orthorhombic chromium(III) oxychloride (CrOCl) (Pmmn, #59)
functional: rVV10
elastic stiffness constant C33: 38.9 GPa
elastic stiffness constant C44: 15.9 GPa
elastic stiffness constant C66: 45.9 GPa

Nb₂CAs MAX phase (P6₃/mmc, #194)
functional: revPBE+D3
elastic stiffness constant C33: 368 GPa
elastic stiffness constant C44: 199 GPa
elastic stiffness constant C66: 123 GPa